Calculated properties

Sr3Pd3Si (space group P-1), neutral Sr vacancy (next to 6 Pd and 2 Si), 28-atom cell by PBEsol -> density of states N(E) averaged over approximately EF ± 0.4 eV 0.462 states/eV per atom
orthorhombic Zn3In2Ge3N8 (space group Cmm2, #35) by EV93 -> density of states N(E) averaged over approximately EF ± 0.4 eV 0.079 states/eV per atom